Computed values

When an O dangling bond (backed by two Hf) with added H near the interface of amorphous HfO2 on monolayer WS2 (1.4 Å into the amorphous HfO2 from interface 2) is calculated with r2SCAN+rVV10 (remark: one site in one model; shallow levels aren't counted; a lower structure may be missing), the stable charge across the gap of monolayer WS2 is 0.00 e. We ran DFT (r2SCAN) on oxygen vacancy (V_O) close to the interface between amorphous Y2O3 and amorphous SiO2 (at a depth of 1.3 Å in amorphous Y2O3 from interface 1, 4-fold coordinated by Y) (remark: one site in one model; not converged with the cell's size; a lower structure may be missing; the same calculation in HSE06 missed its lab check) and found that its effective correlation energy U (charge +1) is 0.50 eV. When an added bromine atom in amorphous WN (in one cell, at the most stable site, with nearby atoms W 2.55, W 2.58, W 2.58, N 2.63, N 2.71, N 2.81, N 2.81, W 3.02, W 3.21, W 3.22 Å away) is calculated with DFT (r2SCAN) (remark: a most stable site has a host atom moved to another place, and a lower one may have been missed; a learned potential made the glass), the vibrational frequency of Br in the fixed host (lowest of three modes) is 177 cm⁻¹, the vibrational frequency of Br in the fixed host (middle of three modes) is 204 cm⁻¹ and the vibrational frequency of Br in the fixed host (highest of three modes) is 216 cm⁻¹. We ran DFT (r2SCAN) on brittle cleavage on a (110) plane containing an interstitial hydrogen layer in GaAs (F-43m) (4.4 H/nm² (1 per primitive 2D cell) in the cleavage plane, charge-neutral cell, interlayer spacing of 2.00 Å at the cut, both faces terminated by Ga and As) (remark: the guests' form in the crystal is probably only metastable) and found that its rigid separation energy (at a rigid opening of 0.25 Å) is 0.140 J/m², its rigid separation energy (at a rigid opening of 0.45 Å) is 0.320 J/m², its rigid separation energy (at a rigid opening of 0.65 Å) is 0.534 J/m², its rigid separation energy (at a rigid opening of 0.9 Å) is 0.757 J/m², its rigid separation energy (at a rigid opening of 1.4 Å) is 0.935 J/m² and its rigid separation energy (at a rigid opening of 2.2 Å) is 1.020 J/m². We ran DFT (r2SCAN) on an O atom (bonded to 4 In; 3.28 Å from the defect) at interstitial H (charge -1; as a hydroxyl; nearest metals In at 2.4 Å, Ga at 2.5 Å, In at 2.8 Å, In at 2.8 Å and In at 3.2 Å) in a-InGaZnO (In:Ga:Zn = 2:1:1) (remark: not checked against measurements; a learned potential made the glass; it may ionize in a larger cell; metals trap two of the electrons, and in HSE06 such forms are almost never as stable as charge +1; includes a lasting rearrangement of the glass; without the cell's charged background, about 0.2 eV higher per unit of positive charge; with the core hole its sign may differ) and found that its initial-state O 1s binding-energy shift (relative to its element's mean in the defect-free film) is -0.02 eV and its initial-state O 1s binding-energy shift (relative to the same atom without the defect) is -0.01 eV. We ran rev-vdW-DF2 on COOH adsorbed on Mo(110) precovered with 1.1 PhMe per nm² (surface cell area 1.75 nm²) and found that its shortest bond from adsorbate O to surface Mo is 2.20 Å, its shortest bond from adsorbate C to surface Mo is 2.16 Å, its O-C bond length within the adsorbate is 1.37 Å and its O-H bond length within the adsorbate is 0.98 Å. When interstitial aluminum (Al(i)) in ordered Mg0.125Zn0.875Se (F-43m) (ordered alloy, chemical potentials referenced to the elemental phases) is calculated with rev-vdW-DF2 with HSE06 band edges (remark: a lower state may be missing; the guest may have taken a host atom's site; an unsure finite-size correction; not checked against measurements), the formation energy with Fermi level in mid gap is 1.53 eV and the most stable charge with Fermi level in mid gap is 3 e. When the band of the rock of AsH2 bonded to Ge (one mode per cell) at the reacting site after the step AsH3(g) → AsH2* + H* (at the two atoms of one dimer (bare Ge and bare Ge)) on bare germanium (001) surface with a 2×1 reconstruction (cell area 2.6 nm²) is calculated with DFT (PBEsol) (remark: the product may have lower forms), the harmonic wavenumber is 586 cm-1. We ran DFT (r2SCAN) on F_i at the Al3Sc(111)/w-AlN(000-1) (N-terminated) commensurate interface (solute at the most stable interstitial site, one per 1.16 nm², 4:13 coincidence cell, 13.9° rotation, AlN strained by 3.2% and 3.2%) (remark: not checked against measurements; an idealized interface, with no sites tried inside the AlN) and found that its segregation energy from an interstitial site in bulk Al3Sc (negative if bound) is -2.31 eV. When the etch step (*O)SiF3 + *Si-F → *O-*Si + SiF4(g) (SiF4 leaving, with a neighbour's F; once the site has reacted with 2 HF) on a-SiO2 surface at a coverage of 4.1 F nm⁻² (four-coordinate Si site, Si-F = 1.56/1.57/1.57 Å and Si-O = 1.60 Å in the initial state, 1.60 Å bond dissociates, 1.45 nm² periodic cell) is calculated with r2SCAN+rVV10 (remark: this method missed its lab check on desorption; one patch of a glass that a learned potential made; one site of one small amorphous model; the surface is metastable, as it has a lower form), the reaction energy (to the separated products) is 2.62 eV and the desorption energy of the gaseous product is 0.47 eV. When Ag on Si's site in β-Si3N4 (P63/m) (charge +1, spin 2, about Cs symmetry, nucleus: N with 2 Si at 1.69 to 1.71 Å and 1 Ag at 2.02 Å, 3.35 Å from the atom with the most spin, mean of 2 alike) is calculated with DD-PBE0 on HSE06 geometries (remark: the ground state is unsure), the isotropic ¹⁴N hyperfine coupling a is 6.15 MHz, the axial ¹⁴N hyperfine coupling b (A∥ = a + 2b) is 5.68 MHz, the quadrupole coupling eQVzz/h of ¹⁴N is 3.13 MHz and the net spin on the atom (in its Voronoi cell) is 0.571 electrons. When the pre-reactive complex for the protonolysis reaction NiClF + HF → NiF2 + HCl in the gas phase (triplet electronic state) is calculated with ωB97X-D3(BJ), the entropy at 298 K and 1 bar relative to the separated reactants is -116.3 J/(mol K), the F-H distance (additional bond between the two reactants) is 1.57 Å, the F-H Mayer bond order (additional bond between the two reactants) is 0.14, the total Hirshfeld charge on the first reactant's atoms is -0.05 e and the net spin population on the first reactant's atoms is 1.96. When an O atom (neighbours Ga at 1.87 Å (which has 4 O), Zn at 2.00 Å (4 O), Zn at 2.05 Å (4 O), Zn at 2.13 Å (4 O)) in gallium zinc oxide (amorphous, 1 Ga per 2 Zn) (quenched sample no. 7, free of defects) is calculated with r2SCAN ΔSCF (remark: not checked against measurements; a learned potential made the glass), the core-level O 1s binding-energy shift (relative to its element's mean in the defect-free film) is -0.11 eV. When a Ga atom (bonded to 4 O at 1.81 to 1.95 Å) in gallium zinc oxide (amorphous, 2 Ga per 1 Zn) (quenched sample no. 6, free of defects) is calculated with LAK on r2SCAN geometries (remark: such values missed their lab check; a learned potential made the glass), the quadrupole coupling C_Q of ⁷¹Ga is 22.9 MHz. We ran PBE0-D3(BJ)//ωB97X-D3(BJ) on the reactant complex of the gas-phase protolysis TiCp(OH)2Cl + H2O → TiCp(OH)3 + HCl (spin-zero state) (remark: not checked against measurements) and found that its enthalpy at 298 K relative to the separated reactants is -32.6 kJ/mol. When gaseous InEt3 (name: triethylindium) is calculated with G0W0@ωB97X-D3(BJ)//ωB97X-D3(BJ) (remark: not checked against measurements), the binding energy of occupied level 2 (counted from the highest, with levels of like energy grouped) is 11.8 eV, the binding energy of occupied level 3 (counted from the highest, with levels of like energy grouped) is 12.2 eV, the binding energy of occupied level 4 (counted from the highest, with levels of like energy grouped) is 12.7 eV, the binding energy of occupied level 5 (counted from the highest, with levels of like energy grouped) is 14.3 eV, the binding energy of occupied level 6 (counted from the highest, with levels of like energy grouped) is 14.7 eV and the binding energy of occupied level 7 (counted from the highest, with levels of like energy grouped) is 15.0 eV. We ran ωB97M-V/SMD//B3LYP-D4 on the aqueous-phase hydrolysis of the Zr-O linkage by water in the Zr(OH)3-OZr(OH)3 cluster representing ZrO2 (no additional explicit waters, 1 M etchant, hydrolysis path) (remark: this method missed its lab check; includes the metal's uptake of water; the metal may hold too few waters; forms with a further bridge, which can be much lower, were left out) and found that its electronic energy of the reactant complex relative to the separated reactants is -49.5 kJ/mol, its electronic energy of the transition state relative to the separated reactants (Zr-O breaks) is 3.2 kJ/mol and its electronic energy of the product complex relative to the separated reactants is -1.5 kJ/mol. We ran r2SCAN molecular dynamics on the recoil ejection of O from the surface of monoclinic HfO2(-111) after chlorination, with terminal and bridging Cl densities of 2.3 and 6.9 per nm² (O bound to the surface by 3 O-Hf bonds and 2.20 Å lower than the top atom of the slab, kicked 25° off the outward normal along a random unobstructed azimuth, 1.31 nm² lateral cell, 0 K) (remark: not checked against measurements) and found that its outward kinetic energy left to the O once it has escaped (estimated after a recoil of 11.75 eV) is 0.61 eV and its outward kinetic energy left to the O once it has escaped (estimated after a recoil of 14.59 eV) is 3.59 eV. We ran transition-state theory on rev-vdW-DF2//r2SCAN+rVV10 on the etch step PF3(g) → F (on 1 In) + PF2 (on 1 P) (PF3 breaking its P-F bond) on bare InP(110) (1.47 nm² cell) (remark: not checked against measurements; the saddle may be that of another motion) and found that its log10 of the rate of crossing the barrier in s⁻¹ (from the gas at 1 Torr, per free site, 25 °C) is -1.0, its log10 of the rate of crossing the barrier in s⁻¹ (from the gas at 1 Torr, per free site, 250 °C) is 0.0, its log10 of the rate of crossing the barrier in s⁻¹ (from the gas at 1 Torr, per free site, 600 °C) is 0.8, its log10 of the rate constant of crossing the barrier in s⁻¹ (from the adsorbed state, 25 °C) is 5.4, its log10 of the rate constant of crossing the barrier in s⁻¹ (from the adsorbed state, 250 °C) is 8.2 and its log10 of the rate constant of crossing the barrier in s⁻¹ (from the adsorbed state, 600 °C) is 9.8. We ran ωB97M-V//ωB97X-D3(BJ) on gaseous ScCl3(py) (name: trichloro(pyridine)scandium) and found that its Cl 3p share of the orbital emptied by vertical ionization is 100 % and its root-mean-square radius of the orbital emptied by vertical ionization is 2.5 Å. We ran DFT (PBEsol) on polar orthorhombic (Pca21) Hf0.75Zr0.25O2 with Ba on 3.12% of the cation sites and compensating vacancies on 1.56% of the O sites (stress-free, one quasi-random Hf23Zr8BaO63 cell, uniform polarization reversal with oxygen crossing the cation planes, through Pbcm) (remark: not checked against measurements) and found that its switching barrier is 150.4 meV per formula unit, its energy of the reversed state relative to the start, with the dopants left in place is -0.8 meV per formula unit and its spontaneous polarization (half the charge switched along c) is 64.4 μC/cm². When the first transition state in the aqueous cleavage of the Si-C bond of Si(OH)F2-CH2SiH3 (a cluster model of SiC or SiCO) by H3PO4 (3 further explicit waters, etchant at 1 mol/L, associative path; at this point: Si-O forms) is calculated with ωB97M-V/SMD//B3LYP-D4, the Si-C Wiberg bond order (bond to the leaving group) is 0.78, the intrinsic atomic orbital charge on the central Si is 1.89 e, the intrinsic atomic orbital charge on the leaving C is -1.13 e and the Si-O Wiberg bond order (forming bond) is 0.25. We ran B3LYP-D4/C-PCM on the third transition state in the aqueous cleavage of the Si-Si bond of SiH3-SiH3 (a cluster model of silicon) by OH⁻ (6 further explicit waters, etchant at 1 mol/L, associative path; at this point: H transfer) and found that its Si-Si distance (bond to the leaving group) is 4.140 Å and its magnitude of the imaginary frequency is 885 cm-1. When intact adsorbed SiH3(NMe2) on H/Ru(0001) (1 ML, fcc hollow) (adsorbed at an areal density of 0.99/nm²) is calculated with r2SCAN on r2SCAN+rVV10 geometries, the work function with the adsorbate is 4.05 eV.